We ran DFT-r2SCAN on Cl on the Al site at the (101)[010] symmetric tilt grain boundary in θ-CuAl2 (0.92 nm² per solute atom) (remark: not checked against measurements; a lower structure of the clean boundary exists) and found that its ΔW_sep per solute atom (Rice-Wang), as-cleaved solute site, negative for embrittlement is -1.23 eV, its work of separation with solute minus that without, per area (solute not moved to another surface site after cleavage) is -0.21 J/m^2 and its free surface segregation energy E_seg (bulk CuAl2 substitutional reference, solute not moved from its as-cleaved site, exothermic negative) is -2.35 eV. When HfCl4 adsorbed on a full inhibitor layer of pyridine (bound by pyridine → C5H4N* + ½ H2; 4.5 per nm²), less one molecule per cell, on TiN (100), bare (surface cell area 1.78 nm²) is calculated with transition-state theory on rev-vdW-DF2//r2SCAN+rVV10 (remark: not checked against measurements; with estimated vibrations), the Arrhenius activation energy of molecular desorption at 250 °C is 0.67 eV, the log10 k_des (k_des in s⁻¹) for desorption of the intact molecule at 150 °C is 10.0, the log10 k_des (k_des in s⁻¹) for desorption of the intact molecule at 250 °C is 11.5 and the log10 k_des (k_des in s⁻¹) for desorption of the intact molecule at 350 °C is 12.5. We ran LC-ωPBE-D3(BJ)/SMD//B3LYP-D4 with no outer waters on the aqueous conversion of [CrCl2(H2O)3] (square pyramidal, quintet) to [CrCl2(H2O)2] (square planar, quintet) (stoichiometry completed with H₂O(l)) (remark: not checked against measurements) and found that its change in standard Gibbs free energy at 25 °C is 0.2 kJ mol⁻¹. We ran PBE0-D3(BJ) on gaseous TiMe and found that its dipole moment of the molecule, μ is 1.95 D, its highest occupied molecular orbital (HOMO) energy is -4.61 eV, its computed energy difference between the LUMO and the HOMO is 3.07 eV, its zero-point energy (ZPE) is 85.9 kJ mol⁻¹, its S°_298 is 261 J/(mol K) and its harmonic IR peak position of the most intense band is 496 cm^-1. When a C atom (in C4H10AlO; bonded to H, O and 2 C) of reacted AlMe2(OiPr) (split into C4H10AlO (on Co and Si) and CH3 (on Si)) on pristine CoSi2(111) terminated by a complete Si–Co–Si triple layer (adsorption density 0.91 nm⁻²) is calculated with r2SCAN+rVV10 (remark: other products may be lower), the bond distance R(C–H) is 1.09 Å, the bond distance R(C–O) is 1.49 Å, the C–C bond length is 1.51 Å and the height h above the top non-H atom of the adsorbate-free slab is 2.7 Å. We ran rev-vdW-DF2 on the reaction Rh(CH3C(O)CC(CH3)O)* → Rh* + CH3C(O)CC(CH3)O* on Al/Rh-terminated RhAl(110) and found that its dTS(Rh-C), breaking bond is 2.74 Å, its imaginary frequency of the transition state (magnitude, rigid slab) is 27 cm^-1, its Bader charge on the adsorbate in the transition state (net) is -2.20 e and its ZPE difference between transition state and initial state is 0.03 eV. We ran DFT-HSE06 on a TaN(001)/amorphous HfO2/TaN(001) MIM structure (the stack's interface 1) (remark: one small model of the interface; this method failed its lab check on electron barriers) and found that its p-type SBH, EF − E_VBM(oxide) is 4.27 eV. We ran DFT-r2SCAN on interfacial S in the Rh(111)/N-TaN(0001) coincidence interface (N-terminated TaN, WC structure type) (area per solute 1.00 nm², supercell with 16:13 surface cells, rotation angle 13.9°, in-plane strains in TaN of 1.5% and 1.5%) (remark: not checked against measurements; an idealized interface, with no sites tried inside the TaN; the fracture surfaces are metastable; the host has moments that may be an artifact) and found that its free-surface segregation energy in rhodium, solute on the Rh fracture surface, referenced to a bulk substitutional site (negative if bound) is -3.51 eV. We ran DFT-r2SCAN on O on As's site next to Si on Ga's site in zinc-blende GaAs [F-43m] (charge 0) and found that its net Bader charge of one gallium atom located 4.2 Å from the centre of the defect is 0.66 e, its net Bader charge of one arsenic atom located 4.5 Å from the centre of the defect is -0.67 e, its net Bader charge of one gallium atom located 5.3 Å from the centre of the defect is 0.67 e and its net Bader charge of one gallium atom located 5.9 Å from the centre of the defect is 0.65 e. When N,N'-dimethylacetamidine adsorbed on hydroxylated α-Al2O3(0001), with 15.3 bridging OH per nm² (undissociated, 0.73 molecules/nm²) is calculated with r2SCAN+rVV10 (remark: not checked against measurements), the ΔE_ads (negative means binding) is -0.90 eV. When the gas-phase reaction Si(NMe2)3(NEt2) → Si(NMe2)2(NEt2) + NMe2 is calculated with a collision-limit estimate on ωB97M(2)//PBE0-D3(BJ) (remark: not checked against measurements), the log10 of an upper bound on the high-pressure rate constant in s⁻¹ at 200 °C is -25.1, the log10 of an upper bound on the high-pressure rate constant in s⁻¹ at 300 °C is -17.1 and the log10 of an upper bound on the high-pressure rate constant in s⁻¹ at 400 °C is -11.5. We ran r2SCAN+rVV10 on one Sn atom on free-standing monolayer 1H-MoSe2 with a vacancy of one Mo and three of its Se neighbours (cut from the upper face) (where it lands from above) (remark: this method missed its lab check) and found that its height above the mid-plane of the sheet is 2.12 Å. When the reaction PCl3 → PCl2* + Cl* (opening one of the surface's Si-Ge bonds) on Si0.5Ge0.5(100)-(2×1) with the dangling bond of each dimer atom saturated by one Cl (1.22 nm² periodic slab, gas held at 10 Pa) is calculated with transition-state theory on rev-vdW-DF2//r2SCAN+rVV10 (remark: this method missed its lab check on sticking probabilities; one random arrangement of the alloy; the product can fall back, so it assumes a further step that takes 1 s), the log10 of the net rate per site in s⁻¹ at 150 °C, ignoring competing reactions is -21.9, the log10 of the net rate per site in s⁻¹ at 250 °C, ignoring competing reactions is -20.2, the log10 of the net rate per site in s⁻¹ at 350 °C, ignoring competing reactions is -19.0 and the log10 of the net rate per site in s⁻¹ at 450 °C, ignoring competing reactions is -18.2. We ran r2SCAN+rVV10 on tetragonal (P42/nmc) HfO2 co-doped with La on 12.5% and Ce on 6.25% of the cation sites, with compensating vacancies on 3.12% of the O sites (0 GPa, Hf26La4Ce2O62 quasirandom supercell, single configuration) (remark: the tetragonal cell is distorted, and is tetragonal only on average; the cell is held, and may deform if free) and found that its Born effective charge Z* of La (average) is 4.25 e, its Born effective charge Z* of Hf (average) is 5.23 e, its Born effective charge Z* of Ce (average) is 5.31 e and its Born effective charge Z* of O (average) is -2.64 e. We ran RPBE//rev-vdW-DF2 on atomic O adsorbed on Mo(110) precovered with 2.7 CH2CHCH2 per nm² (1.12 nm² cell) (remark: the same calculation in rev-vdW-DF2 missed its lab check on clean surfaces) and found that its ΔE_form (ref. H2O(g) and H2(g)) is -1.42 eV and its weakening of adsorption relative to the clean surface (positive if weaker) is -0.02 eV. When the reaction Al(N(CH3)2)2Cl* → Al(N(CH3)2)Cl* + N(CH3)2* on Al/Ir-terminated IrAl(110) is calculated with optB88-vdW//rev-vdW-DF2 (remark: the same calculation in rev-vdW-DF2 missed its lab check), the barrier height from the adsorbed reactant to the transition state is 0.88 eV and the saddle-point energy with respect to the gaseous reactant is -2.26 eV.